Relaxed structures from a DFT study of a Si vacancy near the interface of Si2N2O on Si(001)

They can include metastable forms and reference structures, such as a clean host or a free molecule. Learned potentials proposed many of the starting structures, and made any amorphous part.

A periodic cell (H8N50O25Si160, charge +1, net moment 1 μB), relaxed in HSE06:
243
Lattice="11.5491 0 0 0 11.5491 0 -0.0578 0.2343 28.0609" pbc="T T T"
O 7.298 7.451 0.084
N 11.335 0.231 0.15
N 3.502 3.352 0.353
Si 6.528 11.507 0.649
Si 9.505 3.903 0.723
Si 5.831 7.663 0.817
Si 1.389 0.355 0.878
Si 5.097 3.709 0.936
Si 1.391 7.798 0.88
Si 9.712 0.108 0.976
Si 10.497 7.806 1.01
Si 2.081 4.038 1.137
Si 1.915 9.829 2.045
Si 5.821 1.821 2.118
Si 9.643 5.865 2.1
Si 5.965 9.662 2.085
Si 5.571 5.739 2.177
Si 9.55 2.063 2.262
Si 9.779 9.686 2.257
Si 1.69 2.099 2.415
Si 1.95 6.004 2.358
Si 3.921 9.771 3.397
Si 3.826 1.924 3.504
Si 7.648 5.825 3.452
Si 7.646 1.994 3.6
Si 11.506 5.785 3.61
Si 7.8 9.625 3.566
Si 0.116 9.759 3.628
Si 3.844 5.933 3.717
Si 11.386 2.052 3.759
Si 3.869 0.058 4.914
Si 3.875 3.879 4.905
Si 7.699 3.94 4.917
Si 7.717 7.715 4.926
Si 0.025 7.775 4.936
Si 3.91 7.905 4.945
Si 7.734 11.588 4.923
Si 0.002 0.086 5.033
Si 11.518 3.956 5.075
Si 1.968 0.08 6.323
Si 5.809 0.077 6.289
Si 1.971 3.892 6.309
Si 5.791 3.918 6.305
Si 1.968 7.794 6.301
Si 5.823 7.811 6.341
Si 9.645 7.759 6.319
Si 9.618 0.054 6.358
Si 9.579 3.943 6.368
Si 2.004 5.831 7.644
Si 1.977 1.993 7.7
Si 5.829 1.991 7.704
Si 9.634 1.996 7.71
Si 5.817 5.835 7.677
Si 9.643 5.852 7.726
Si 1.956 9.71 7.687
Si 5.832 9.75 7.704
Si 9.634 9.685 7.715
Si 0.037 1.989 9.05
Si 0.077 5.802 9.017
Si 3.903 5.818 9.04
Si 3.889 1.999 9.074
Si 7.752 1.99 9.124
Si 7.726 5.832 9.1
Si 0.042 9.698 9.055
Si 3.894 9.741 9.051
Si 7.732 9.745 9.109
Si 3.928 7.774 10.33
Si 0.085 3.895 10.439
Si 0.086 7.729 10.351
Si 7.693 7.791 10.409
Si 0.049 11.63 10.434
Si 3.866 0.101 10.48
Si 7.79 0.094 10.55
Si 3.919 3.913 10.455
Si 7.798 3.904 10.519
Si 9.681 7.726 11.644
Si 2.039 7.771 11.682
Si 5.799 0.135 11.839
Si 1.993 3.897 11.839
Si 5.839 3.898 11.844
Si 5.769 7.777 11.779
Si 1.917 0.109 11.873
Si 9.781 3.864 11.902
Si 9.78 11.604 11.921
Si 2.017 5.9 13.092
Si 9.707 5.905 13.103
Si 9.754 9.537 13.107
Si 1.892 9.634 13.104
Si 5.7 9.724 13.106
Si 5.835 5.849 13.153
Si 2.041 2.025 13.319
Si 5.877 2.02 13.301
Si 9.906 1.947 13.385
Si 7.724 9.531 14.241
Si 0.102 6.422 14.36
Si 3.912 5.805 14.521
Si 7.781 5.807 14.481
Si 0.083 9.017 14.537
Si 3.747 9.814 14.497
Si 7.892 1.94 14.589
Si 3.951 2.014 14.738
Si 0.3 2.252 14.924
Si 7.843 11.353 15.625
Si 3.814 7.829 15.698
Si 0.081 4.514 15.786
Si 7.673 7.76 15.762
Si 7.884 3.92 15.902
Si 3.86 4.014 16.105
Si 3.969 11.585 16.123
Si 0.064 10.059 16.738
Si 6.014 10.645 16.908
Si 9.585 8.422 16.991
Si 5.699 8.152 17.078
Si 1.155 0.785 17.234
Si 5.951 3.647 17.208
Si 1.991 7.745 17.17
Si 9.793 4.506 17.254
Si 1.825 4.673 17.309
Si 9.373 10.981 17.38
N 2.85 0.268 17.491
N 1.248 9.145 17.812
N 1.682 6.308 18.018
O 9.385 0.935 18.079
N 6.126 2.132 18.189
H 10.137 3.435 18.219
N 8.874 9.562 18.234
Si 9.788 6.625 18.41
O 5.318 7.203 18.394
O 1.372 3.718 18.546
N 6.294 4.634 18.64
Si 6.194 0.446 18.724
N 8.236 7.088 19.028
Si 3.313 0.294 19.225
Si 1.379 2.297 19.338
Si 5.455 5.915 19.403
Si 8.833 1.428 19.53
Si 6.57 3.178 19.491
Si 1.399 9.448 19.536
N 10.971 7.025 19.642
Si 8.168 8.735 19.573
N 4.85 11.215 19.568
N 3.079 1.979 19.65
Si 1.067 6.582 19.686
H 7.895 6.466 19.752
N 7.498 0.427 19.889
N 4.026 5.081 19.888
N 8.168 2.97 19.994
O 6.712 9.316 19.973
O 11.432 9.651 20.072
N 2.044 7.979 20.216
N 2.264 10.798 20.188
Si 3.915 3.291 20.441
O 10.067 1.171 20.529
O 5.486 2.927 20.686
Si 5.449 10.026 20.748
N 1.308 5.377 20.802
O 6.176 6.456 20.811
Si 10.724 8.341 20.75
N 0.635 2.594 20.924
N 9.099 8.639 21.021
Si 2.992 5.422 21.197
N 4.654 8.601 21.398
Si 7.472 0.282 21.608
Si 10.737 2.114 21.667
Si 8.309 3.219 21.716
N 2.974 3.795 21.748
Si 3.008 8.139 21.698
Si 1.259 3.946 21.771
O 9.897 3.517 21.873
Si 2.311 10.883 21.953
N 5.999 11.108 21.984
H 7.459 4.335 22.117
Si 5.829 7.447 22.09
O 11.461 8.136 22.169
N 3.061 6.589 22.43
N 8.693 10.928 22.354
O 3.581 11.734 22.394
N 7.979 1.713 22.51
Si 8.6 9.246 22.539
O 1.038 11.56 22.639
N 2.433 9.357 22.728
N 7.065 8.47 22.78
Si 5.02 0.337 23.125
N 10.694 1.425 23.258
N 5.106 2.037 23.323
Si 9.095 0.678 23.432
H 6.009 2.486 23.372
N 0.768 4.275 23.435
N 5.345 6.375 23.446
H 6.641 8.822 23.637
Si 11.05 8.053 23.735
O 7.918 6.021 23.846
Si 0.791 1.075 23.85
N 2.18 2.111 23.942
N 9.684 9.092 23.938
Si 3.739 5.982 23.95
N 10.491 6.488 23.958
Si 3.852 2.621 24.272
N 3.45 4.32 24.349
Si 2.154 9.396 24.434
Si 11.295 5.112 24.454
Si 1.865 3.665 24.636
Si 6.496 5.968 24.597
N 0.894 8.222 24.739
N 5.235 11.391 24.743
Si 9.167 5.914 24.827
H 1.758 10.733 24.756
N 8.482 11.54 24.924
N 9.862 4.344 25.034
H 5.049 10.449 25.057
O 6.522 4.484 25.248
Si 9.181 10.017 25.306
O 0.555 0.669 25.409
N 3.183 6.779 25.376
O 3.43 9.287 25.515
O 6.405 7.136 25.731
Si 1.497 7.024 25.84
N 4.125 2.13 25.947
N 0.639 5.581 25.892
Si 5.39 0.992 26.02
N 6.855 1.952 26.107
O 8.066 9.181 26.144
O 8.86 6.657 26.238
N 9.79 1.72 26.305
N 1.627 3.28 26.312
O 10.403 10.479 26.279
Si 8.246 0.979 26.374
Si 10.976 0.464 26.525
Si 9.761 3.413 26.454
Si 6.872 3.614 26.6
Si 7.66 7.692 26.596
Si 3.532 8.011 26.55
Si 2.938 2.472 27.128
Si 0.789 4.446 27.251
N 1.98 7.768 27.329
N 8.371 3.849 27.375
O 5.461 11.669 27.409
O 5.801 4.218 27.606
O 4.689 8.122 27.648
N 10.791 3.968 27.696
H 10.008 8.153 27.664
O 2.399 1.052 27.768
N 8.138 0.308 28.011

A periodic cell (H8N50O25Si160), relaxed in HSE06:
243
Lattice="11.5491 0 0 0 11.5491 0 -0.0578 0.2343 28.0609" pbc="T T T"
N 11.335 0.23 0.145
O 7.298 7.464 0.081
N 3.502 3.354 0.351
Si 6.529 11.51 0.647
Si 9.506 3.902 0.723
Si 5.829 7.668 0.812
Si 1.388 0.358 0.876
Si 5.096 3.709 0.939
Si 1.39 7.8 0.876
Si 9.711 0.108 0.972
Si 10.495 7.807 1.01
Si 2.08 4.039 1.136
Si 1.912 9.831 2.045
Si 5.819 1.821 2.122
Si 9.64 5.865 2.1
Si 5.961 9.665 2.085
Si 5.568 5.743 2.176
Si 9.547 2.062 2.262
Si 9.776 9.687 2.257
Si 1.688 2.101 2.415
Si 1.946 6.006 2.356
Si 3.917 9.773 3.4
Si 3.823 1.925 3.509
Si 7.645 5.827 3.454
Si 7.643 1.994 3.603
Si 11.503 5.787 3.611
Si 7.796 9.627 3.567
Si 0.112 9.761 3.629
Si 3.84 5.936 3.717
Si 11.383 2.053 3.76
Si 3.863 0.058 4.92
Si 3.869 3.882 4.91
Si 7.692 3.941 4.922
Si 7.712 7.717 4.929
Si 0.02 7.776 4.938
Si 3.905 7.906 4.948
Si 7.729 11.588 4.928
Si -0.004 0.087 5.036
Si 11.511 3.957 5.077
Si 1.959 0.078 6.329
Si 5.803 0.077 6.296
Si 1.963 3.892 6.314
Si 5.784 3.921 6.313
Si 1.962 7.794 6.306
Si 5.817 7.813 6.346
Si 9.64 7.76 6.324
Si 9.612 0.054 6.363
Si 9.573 3.945 6.374
Si 1.964 1.992 7.706
Si 5.82 1.992 7.711
Si 9.626 1.996 7.717
Si 1.994 5.831 7.65
Si 5.808 5.84 7.686
Si 9.636 5.854 7.733
Si 1.947 9.709 7.695
Si 5.824 9.749 7.714
Si 9.628 9.685 7.722
Si 0.068 5.803 9.027
Si 3.891 5.82 9.048
Si 0.025 1.986 9.062
Si 3.876 1.994 9.079
Si 7.744 1.993 9.131
Si 7.72 5.838 9.109
Si 0.033 9.696 9.066
Si 3.884 9.739 9.06
Si 7.727 9.745 9.118
Si 3.906 7.773 10.345
Si 0.075 3.895 10.449
Si 0.077 7.729 10.367
Si 7.69 7.793 10.426
Si 0.037 11.626 10.449
Si 3.848 0.097 10.489
Si 3.906 3.909 10.456
Si 7.794 3.909 10.527
Si 7.78 0.096 10.557
Si 9.677 7.733 11.67
Si 2.021 7.782 11.71
Si 5.786 0.128 11.841
Si 1.985 3.897 11.847
Si 5.827 3.89 11.84
Si 5.755 7.774 11.783
Si 9.774 3.872 11.918
Si 1.903 11.641 11.893
Si 9.764 11.603 11.935
Si 5.818 5.836 13.147
Si 1.996 5.899 13.107
Si 9.706 5.914 13.133
Si 9.717 9.543 13.14
Si 5.669 9.72 13.11
Si 1.815 9.629 13.152
Si 2.031 2.023 13.321
Si 5.877 2.012 13.3
Si 9.905 1.951 13.392
Si 7.677 9.489 14.257
Si 0.103 6.44 14.404
Si 3.901 5.81 14.522
Si 7.755 5.778 14.478
Si 3.713 9.816 14.493
Si 7.889 1.901 14.594
Si -0.016 9.063 14.65
Si 3.951 2.012 14.732
Si 0.301 2.247 14.937
Si 7.883 11.309 15.633
Si 3.775 7.835 15.7
Si 0.07 4.502 15.784
Si 7.616 7.707 15.776
Si 7.883 3.888 15.897
Si 3.854 4.014 16.101
Si 4.009 11.585 16.121
Si 0.132 10.24 16.763
Si 9.586 8.353 16.877
Si 6.041 10.625 16.901
Si 1.909 7.76 17.115
Si 5.661 8.135 17.075
Si 5.948 3.635 17.202
Si 1.229 0.796 17.253
Si 9.787 4.48 17.26
Si 1.816 4.684 17.303
Si 9.449 10.927 17.35
N 2.934 0.308 17.506
N 1.235 9.178 17.806
N 1.665 6.322 17.999
O 9.386 0.897 18.065
N 6.124 2.121 18.191
H 10.142 3.382 18.192
N 8.904 9.503 18.187
Si 9.759 6.62 18.374
O 5.301 7.202 18.407
O 1.404 3.74 18.562
N 6.293 4.623 18.634
Si 6.212 0.432 18.713
N 8.227 7.047 19.068
Si 3.35 0.308 19.231
Si 1.409 2.305 19.331
Si 5.47 5.913 19.401
Si 8.849 1.409 19.504
Si 6.578 3.169 19.484
Si 8.185 8.716 19.535
Si 1.411 9.459 19.525
N 10.968 7.04 19.608
N 4.875 11.213 19.578
N 3.104 1.988 19.674
Si 1.061 6.593 19.664
N 7.51 0.42 19.885
N 4.037 5.084 19.89
H 7.97 6.471 19.861
N 8.179 2.956 19.977
O 6.732 9.309 19.965
O 11.455 9.667 20.093
N 2.049 7.984 20.207
N 2.286 10.806 20.182
Si 3.932 3.305 20.449
O 10.078 1.169 20.52
O 5.504 2.94 20.697
Si 10.731 8.345 20.726
Si 5.473 10.021 20.74
N 1.307 5.393 20.795
O 6.174 6.446 20.821
N 0.649 2.599 20.92
N 9.109 8.649 21.002
Si 2.992 5.435 21.186
N 4.664 8.605 21.398
Si 7.484 0.283 21.598
Si 10.75 2.115 21.65
Si 8.322 3.215 21.692
Si 3.013 8.145 21.683
N 2.977 3.812 21.751
Si 1.263 3.959 21.758
O 9.907 3.516 21.862
Si 2.322 10.888 21.941
N 6.015 11.103 21.988
H 7.476 4.335 22.094
Si 5.835 7.449 22.084
O 11.459 8.117 22.154
N 8.704 10.931 22.349
N 3.064 6.598 22.426
O 3.591 11.731 22.404
N 7.987 1.716 22.503
Si 8.611 9.248 22.516
O 1.05 11.565 22.633
N 2.434 9.36 22.718
N 7.078 8.467 22.773
Si 5.034 0.333 23.121
N 10.703 1.429 23.249
N 5.116 2.033 23.329
H 6.012 2.498 23.334
Si 9.103 0.683 23.42
N 0.774 4.282 23.433
N 5.347 6.382 23.449
H 6.655 8.829 23.626
Si 11.053 8.049 23.717
Si 0.796 1.079 23.841
N 2.188 2.113 23.941
Si 3.74 5.987 23.941
O 7.918 6.018 23.85
N 9.691 9.093 23.925
N 10.491 6.487 23.959
Si 3.859 2.624 24.267
N 3.457 4.323 24.35
Si 2.154 9.395 24.42
Si 11.297 5.112 24.453
Si 1.872 3.668 24.627
Si 6.495 5.97 24.597
N 0.895 8.219 24.727
N 5.242 11.391 24.745
Si 9.169 5.914 24.828
H 1.75 10.727 24.753
N 8.49 11.543 24.917
N 9.865 4.344 25.036
H 5.048 10.45 25.058
O 6.519 4.488 25.254
Si 9.189 10.017 25.29
O 0.558 0.675 25.404
N 3.181 6.778 25.375
O 3.429 9.287 25.506
O 6.407 7.138 25.734
Si 1.495 7.027 25.834
N 4.128 2.133 25.946
N 0.632 5.588 25.896
Si 5.393 0.995 26.015
N 6.859 1.953 26.107
O 8.075 9.182 26.134
O 8.861 6.657 26.24
N 9.793 1.721 26.306
N 1.631 3.287 26.307
O 10.408 10.479 26.27
Si 8.249 0.978 26.367
Si 10.979 0.463 26.517
Si 9.763 3.413 26.454
Si 3.53 8.013 26.543
Si 6.874 3.614 26.6
Si 7.664 7.697 26.592
Si 2.939 2.477 27.123
Si 0.79 4.45 27.248
N 1.978 7.775 27.324
N 8.373 3.849 27.375
O 5.46 11.674 27.408
O 5.805 4.213 27.611
O 4.686 8.125 27.644
N 10.794 3.966 27.697
H 10.005 8.156 27.665
O 2.397 1.057 27.766
N 8.138 0.307 28.007

A periodic cell (H8N50O25Si160), relaxed in HSE06:
243
Lattice="11.5491 0 0 0 11.5491 0 -0.0578 0.2343 28.0609" pbc="T T T"
O 7.298 7.473 0.082
N 11.325 0.23 0.152
N 3.494 3.334 0.359
Si 6.526 11.502 0.647
Si 9.491 3.905 0.728
Si 5.838 7.648 0.837
Si 1.381 0.339 0.879
Si 5.09 3.699 0.936
Si 1.371 7.774 0.906
Si 9.7 0.103 0.97
Si 10.484 7.797 1.017
Si 2.074 4.024 1.143
Si 1.908 9.815 2.043
Si 5.82 1.81 2.112
Si 9.635 5.857 2.105
Si 5.96 9.656 2.084
Si 5.577 5.721 2.185
Si 9.543 2.057 2.254
Si 9.77 9.682 2.251
Si 1.687 2.083 2.413
Si 1.946 5.984 2.371
Si 3.916 9.761 3.392
Si 3.825 1.911 3.497
Si 7.648 5.81 3.456
Si 7.643 1.982 3.592
Si 11.501 5.769 3.611
Si 7.795 9.618 3.559
Si 0.11 9.751 3.619
Si 11.381 2.037 3.749
Si 3.846 5.92 3.719
Si 3.868 0.046 4.909
Si 3.876 3.864 4.9
Si 7.7 3.922 4.909
Si 7.717 7.708 4.913
Si 0.026 7.765 4.922
Si 3.912 7.896 4.937
Si 7.734 11.577 4.914
Si 0.001 0.074 5.024
Si 11.516 3.936 5.065
Si 1.965 0.067 6.315
Si 5.812 0.062 6.278
Si 1.969 3.875 6.297
Si 5.796 3.9 6.293
Si 1.968 7.782 6.287
Si 5.828 7.801 6.327
Si 9.647 7.752 6.298
Si 9.617 11.591 6.345
Si 9.579 3.923 6.352
Si 2.004 5.817 7.623
Si 1.975 1.979 7.691
Si 5.837 1.974 7.691
Si 9.636 1.981 7.695
Si 5.83 5.822 7.652
Si 9.649 5.841 7.688
Si 1.957 9.695 7.676
Si 5.84 9.735 7.69
Si 9.638 9.672 7.697
Si 0.032 1.975 9.039
Si 0.069 5.79 8.985
Si 3.914 5.802 9.001
Si 0.04 9.683 9.041
Si 3.902 9.723 9.029
Si 3.896 1.982 9.052
Si 7.761 1.974 9.11
Si 7.748 5.819 9.064
Si 7.743 9.729 9.093
Si 0.075 7.707 10.326
Si 3.935 7.748 10.295
Si 0.075 3.893 10.412
Si 3.934 3.905 10.417
Si 7.718 7.766 10.378
Si 0.048 11.613 10.42
Si 7.821 3.9 10.486
Si 3.879 11.632 10.453
Si 7.811 11.625 10.534
Si 2.036 7.745 11.628
Si 9.684 7.71 11.648
Si 5.791 7.74 11.722
Si 5.817 0.119 11.806
Si 1.999 3.909 11.776
Si 5.862 3.901 11.794
Si 1.931 11.639 11.834
Si 9.783 3.845 11.896
Si 9.79 11.572 11.926
Si 1.863 9.597 13.037
Si 5.749 9.678 13.03
Si 5.837 5.835 13.126
Si 2.008 5.89 13.058
Si 9.693 5.884 13.105
Si 9.763 9.507 13.137
Si 2.052 2.047 13.228
Si 5.934 2.03 13.235
Si 9.932 1.924 13.38
Si 0.099 6.388 14.343
Si 7.715 9.489 14.257
Si 3.776 9.756 14.333
Si 3.904 5.821 14.486
Si 7.756 5.791 14.488
Si 7.909 1.898 14.585
Si 3.988 2.064 14.594
Si 0.101 8.948 14.55
Si 0.363 2.199 14.885
Si 7.831 11.31 15.646
Si 3.777 7.844 15.674
Si 0.073 4.473 15.773
Si 7.633 7.732 15.799
Si 3.832 11.59 15.811
Si 7.871 3.888 15.896
Si 3.855 4.022 16.053
Si 1.564 0.466 16.697
Si 0.138 10.092 16.675
Si 9.597 8.36 16.927
Si 5.88 10.715 16.858
Si 5.64 8.182 17.069
Si 5.922 3.683 17.206
Si 1.963 7.758 17.172
Si 9.781 4.483 17.253
Si 1.818 4.659 17.287
Si 9.469 10.953 17.346
N 1.291 9.179 17.859
O 9.355 0.927 18.038
N 1.672 6.3 18.021
N 6.061 2.196 18.227
H 10.157 3.384 18.173
N 8.912 9.531 18.201
N 1.803 0.862 18.408
Si 9.729 6.621 18.4
O 5.264 7.256 18.414
O 1.424 3.616 18.486
N 6.286 4.689 18.624
Si 6.105 0.5 18.703
N 8.2 7.067 19.093
Si 1.64 2.305 19.394
Si 5.476 5.975 19.416
Si 3.185 0.378 19.519
Si 8.824 1.427 19.477
Si 6.608 3.245 19.485
Si 8.162 8.749 19.537
N 4.749 11.238 19.543
N 10.943 7.023 19.642
Si 1.401 9.454 19.595
Si 1.037 6.576 19.687
N 7.445 0.472 19.853
N 3.281 2.066 19.909
N 8.214 2.996 19.935
H 7.958 6.521 19.911
O 6.696 9.358 19.943
N 4.071 5.13 19.968
O 11.423 9.661 20.09
N 2.013 7.962 20.266
N 2.316 10.692 20.406
O 10.068 1.163 20.482
Si 4.061 3.4 20.623
Si 10.704 8.347 20.744
Si 5.41 10.041 20.712
O 5.65 3.09 20.802
N 1.305 5.343 20.779
O 6.19 6.507 20.832
N 0.731 2.544 20.918
N 9.08 8.663 21.012
Si 2.97 5.475 21.218
N 4.629 8.622 21.407
Si 7.442 0.321 21.568
Si 10.787 2.089 21.599
Si 8.373 3.246 21.656
Si 2.985 8.153 21.741
O 9.973 3.507 21.796
Si 1.29 3.93 21.785
N 3.009 3.882 21.846
N 5.958 11.152 21.942
H 7.603 4.41 22.079
Si 5.813 7.483 22.101
Si 2.31 10.817 22.118
O 11.44 8.145 22.177
N 8.651 10.957 22.333
N 7.983 1.754 22.466
N 3.016 6.61 22.471
Si 8.581 9.275 22.52
O 3.545 11.72 22.546
N 7.042 8.513 22.788
O 1.015 11.495 22.754
N 2.452 9.306 22.867
Si 5.03 0.342 23.147
N 10.694 1.437 23.217
N 5.089 2.047 23.333
H 5.981 2.521 23.341
Si 9.084 0.709 23.391
N 0.757 4.278 23.437
N 5.32 6.396 23.455
H 6.612 8.906 23.622
Si 11.03 8.067 23.742
O 7.898 6.055 23.848
Si 0.767 1.101 23.865
N 2.156 2.139 23.947
N 9.667 9.118 23.924
Si 3.717 5.994 23.965
N 10.475 6.497 23.963
Si 3.828 2.629 24.282
N 3.442 4.335 24.411
Si 11.272 5.11 24.441
Si 2.127 9.378 24.548
Si 6.478 5.993 24.599
Si 1.847 3.691 24.663
Si 9.148 5.931 24.825
N 0.839 8.22 24.802
N 5.293 11.389 24.755
H 1.711 10.711 24.864
N 8.482 11.574 24.901
N 9.834 4.355 25.029
H 5.096 10.448 25.071
O 6.517 4.508 25.252
Si 9.167 10.045 25.286
O 0.536 0.71 25.425
N 3.158 6.8 25.386
O 3.401 9.305 25.634
O 6.388 7.157 25.739
N 4.107 2.11 25.948
N 0.641 5.545 25.878
Si 1.471 7.006 25.858
Si 5.391 0.996 26.025
N 6.845 1.969 26.114
O 8.053 9.206 26.132
O 8.847 6.678 26.236
N 9.776 1.74 26.318
N 1.614 3.257 26.333
O 10.383 10.5 26.272
Si 8.236 0.994 26.363
Si 10.958 0.481 26.53
Si 9.741 3.432 26.455
Si 6.859 3.632 26.6
Si 7.65 7.718 26.59
Si 3.507 7.985 26.602
Si 2.928 2.452 27.135
Si 0.779 4.431 27.259
N 8.354 3.869 27.381
N 1.954 7.716 27.365
O 5.452 11.673 27.414
O 5.778 4.225 27.601
N 10.774 3.982 27.697
O 4.665 8.07 27.696
H 10.013 8.14 27.665
O 2.397 1.028 27.773
N 8.13 0.306 27.999

A periodic cell (H8N50O25Si160, charge -1, net moment 1 μB), relaxed in HSE06:
243
Lattice="11.5491 0 0 0 11.5491 0 -0.0578 0.2343 28.0609" pbc="T T T"
N 11.336 0.231 0.142
O 7.299 7.472 0.08
N 3.503 3.355 0.35
Si 6.529 11.512 0.644
Si 9.509 3.902 0.725
Si 5.83 7.669 0.813
Si 1.388 0.36 0.873
Si 5.096 3.708 0.941
Si 1.391 7.798 0.875
Si 9.712 0.106 0.968
Si 10.495 7.803 1.012
Si 2.08 4.038 1.135
Si 1.909 9.829 2.044
Si 5.817 1.819 2.123
Si 9.64 5.861 2.105
Si 5.96 9.665 2.085
Si 5.568 5.742 2.178
Si 9.546 2.058 2.262
Si 9.774 9.685 2.255
Si 1.687 2.099 2.415
Si 1.945 6.003 2.358
Si 3.913 9.766 3.4
Si 3.82 1.919 3.511
Si 7.643 5.82 3.46
Si 7.642 1.988 3.606
Si 11.503 5.781 3.616
Si 7.794 9.621 3.567
Si 0.109 9.756 3.629
Si 3.838 5.93 3.72
Si 11.383 2.046 3.762
Si 3.855 0.049 4.92
Si 3.865 3.875 4.915
Si 7.688 3.932 4.929
Si 7.708 7.712 4.933
Si 0.016 7.771 4.942
Si 7.724 11.58 4.931
Si -0.008 0.079 5.038
Si 3.9 7.899 4.952
Si 11.508 3.949 5.081
Si 1.954 0.066 6.333
Si 5.793 0.062 6.295
Si 1.958 3.881 6.321
Si 5.778 3.908 6.321
Si 1.957 7.785 6.312
Si 9.636 7.752 6.329
Si 9.569 3.933 6.381
Si 5.811 7.804 6.351
Si 9.608 11.593 6.367
Si 1.957 1.978 7.712
Si 5.805 1.971 7.713
Si 9.62 1.983 7.724
Si 1.987 5.821 7.657
Si 5.801 5.829 7.693
Si 9.631 5.845 7.739
Si 1.939 9.698 7.704
Si 5.814 9.739 7.72
Si 9.622 9.675 7.73
Si 0.062 5.793 9.036
Si 0.021 1.965 9.073
Si 3.864 1.972 9.09
Si 7.728 1.967 9.127
Si 3.884 5.811 9.057
Si 7.713 5.827 9.115
Si 0.026 9.682 9.078
Si 3.875 9.725 9.072
Si 7.717 9.733 9.122
Si 0.068 7.715 10.381
Si 3.89 7.761 10.361
Si 7.682 7.786 10.432
Si 0.068 3.878 10.453
Si 3.894 3.893 10.459
Si 7.772 3.881 10.513
Si 0.034 11.607 10.469
Si 3.831 11.626 10.512
Si 7.779 11.628 10.569
Si 9.664 7.723 11.682
Si 2.006 7.776 11.732
Si 5.781 0.115 11.847
Si 5.815 3.882 11.842
Si 5.746 7.769 11.79
Si 9.745 3.826 11.893
Si 1.979 3.884 11.856
Si 1.889 11.59 11.933
Si 9.762 11.562 11.959
Si 1.976 5.885 13.118
Si 9.66 5.856 13.084
Si 5.655 9.713 13.123
Si 5.785 5.829 13.153
Si 9.746 9.509 13.189
Si 1.764 9.581 13.224
Si 2.032 2.003 13.324
Si 5.872 2.005 13.301
Si 9.905 1.926 13.396
Si 7.676 9.478 14.247
Si 0.025 6.392 14.35
Si 3.879 5.848 14.544
Si 7.736 5.764 14.462
Si 3.706 9.791 14.507
Si 7.887 1.892 14.595
Si 3.95 2.017 14.738
Si 11.485 8.918 14.817
Si 0.312 2.25 14.945
Si 7.892 11.299 15.63
Si 0.06 4.503 15.771
Si 7.622 7.694 15.769
Si 3.76 7.852 15.776
Si 7.879 3.885 15.893
Si 3.84 4.031 16.1
Si 4.012 11.583 16.114
Si 9.608 8.321 16.832
Si 0.191 10.328 16.791
Si 6.048 10.623 16.891
Si 1.71 7.799 16.956
Si 5.678 8.133 17.058
Si 5.94 3.642 17.193
Si 1.244 0.848 17.259
Si 9.79 4.475 17.257
Si 1.796 4.735 17.298
Si 9.476 10.925 17.337
N 2.95 0.345 17.505
N 1.218 9.239 17.824
N 1.629 6.358 17.971
O 9.39 0.897 18.059
N 6.125 2.128 18.189
H 10.134 3.371 18.189
N 8.939 9.488 18.16
Si 9.786 6.623 18.366
O 5.338 7.218 18.413
O 1.409 3.775 18.56
N 6.297 4.629 18.628
Si 6.222 0.437 18.697
N 8.25 7.05 19.056
Si 3.361 0.331 19.227
Si 1.423 2.339 19.318
Si 5.486 5.927 19.393
Si 8.857 1.416 19.493
Si 6.58 3.177 19.476
Si 8.207 8.719 19.514
Si 1.425 9.486 19.518
Si 1.085 6.622 19.625
N 10.982 7.063 19.603
N 4.886 11.228 19.573
N 3.114 2.013 19.676
H 7.993 6.472 19.847
N 7.518 0.429 19.879
N 4.051 5.104 19.891
N 8.182 2.962 19.971
O 6.755 9.321 19.959
O 11.482 9.692 20.134
N 2.062 8.007 20.206
N 2.303 10.833 20.188
Si 3.941 3.33 20.447
O 10.084 1.186 20.516
O 5.513 2.958 20.699
Si 10.75 8.358 20.722
Si 5.487 10.03 20.723
N 1.317 5.423 20.779
O 6.192 6.452 20.822
N 0.654 2.626 20.913
N 9.124 8.662 20.991
Si 2.997 5.461 21.174
N 4.678 8.618 21.393
Si 7.49 0.293 21.588
Si 10.758 2.135 21.641
Si 8.324 3.223 21.683
N 2.981 3.837 21.748
Si 1.266 3.992 21.74
Si 3.02 8.162 21.672
O 9.909 3.53 21.861
Si 2.332 10.904 21.938
N 6.023 11.111 21.982
H 7.48 4.343 22.09
Si 5.846 7.461 22.075
O 11.465 8.111 22.157
N 8.71 10.942 22.344
O 3.595 0.199 22.419
N 3.072 6.617 22.423
N 7.99 1.726 22.499
Si 8.621 9.257 22.501
O 1.058 11.574 22.637
N 2.448 9.376 22.719
N 7.091 8.474 22.768
Si 5.045 0.34 23.117
N 10.709 1.445 23.242
N 5.128 2.041 23.335
H 6.016 2.517 23.313
Si 9.109 0.694 23.41
N 0.781 4.303 23.428
N 5.354 6.394 23.447
H 6.664 8.847 23.614
Si 11.059 8.057 23.714
Si 0.8 1.092 23.835
N 2.192 2.125 23.939
Si 3.745 6 23.931
O 7.923 6.023 23.854
N 9.698 9.104 23.919
N 10.493 6.498 23.97
Si 3.865 2.634 24.261
N 3.466 4.334 24.348
Si 2.16 9.403 24.415
Si 11.302 5.122 24.453
Si 1.879 3.681 24.616
Si 6.498 5.98 24.596
N 0.901 8.227 24.726
N 5.253 11.396 24.742
Si 9.172 5.92 24.832
H 1.751 10.732 24.76
N 8.497 11.552 24.912
N 9.87 4.35 25.038
H 5.049 10.458 25.055
O 6.521 4.499 25.259
Si 9.194 10.025 25.281
O 0.559 0.689 25.4
N 3.185 6.784 25.372
O 3.434 9.295 25.508
O 6.411 7.148 25.733
Si 1.499 7.035 25.831
N 4.13 2.139 25.943
N 0.632 5.599 25.901
Si 5.397 1.002 26.009
N 6.862 1.96 26.106
O 8.083 9.189 26.132
O 8.861 6.66 26.246
N 9.795 1.727 26.308
N 1.635 3.298 26.3
O 10.412 10.485 26.265
Si 8.252 0.982 26.362
Si 10.982 0.469 26.512
Si 9.767 3.419 26.454
Si 3.533 8.018 26.54
Si 6.877 3.62 26.601
Si 7.668 7.706 26.591
Si 2.94 2.482 27.117
Si 0.793 4.456 27.246
N 1.981 7.779 27.324
N 8.377 3.855 27.376
O 5.461 11.682 27.404
O 5.809 4.212 27.616
O 4.687 8.126 27.645
N 10.798 3.969 27.699
H 10.006 8.151 27.667
O 2.394 1.063 27.761
N 8.139 0.308 28.002
